According to r2SCAN (on a learned potential's structures, which DFT didn't relax again where its forces were small, with any size correction from that potential's own relaxations), Al2ZnO4 spinel in Fd-3m (ion: O, by: vacancy, directions: 1) has an oxygen vacancy migration energy of 1.44 eV.